According to AM05, ordered Ba0.5Sr0.5Al2O4 (space group P1) (remark: doubtful: the cell and its end members may not have kept one structure) has a mixing energy relative to SrAl2O4 and BaAl2O4 in the C2 structure of 6.488 meV atom⁻¹.